DFT results

| Compound | Symmetry | System | Functional | Formation enthalpy [eV/atom] |
|---|---|---|---|---|
| Cs<sub>2</sub>HgPt<sub>2</sub>Se<sub>4</sub> | Fmmm | - | HSEsol | -0.7 |
| Sr<sub>4</sub>Cr<sub>5</sub>O<sub>9</sub> | Cmmm | - | r2SCAN meta-GGA | -2.5 |
| ZrI2Cl | Pmm2 | - | r2SCAN+rVV10 | -1.4 |
| RbMo4O12 | C2/m | no spin | r2SCAN+rVV10 | -2.2 |
| RbPt2S2 | P-6m2 | - | HSEsol | -0.7 |
| cubic perovskite PbHfO<sub>3</sub> | - | - | DFT (PBE) | -2.5 |
| CaP<sub>4</sub> | P2<sub>1</sub>/c | - | r2SCAN meta-GGA | -0.6 |
| GeH<sub>4</sub> | I4<sub>1</sub>/a | - | r2SCAN+D4 | 0.1 |